First-principles data

[HSE06@PBE] Sb2OTe2, sheet, +1.5% biaxial strain in its plane: calculated direct band gap = 1.741 eV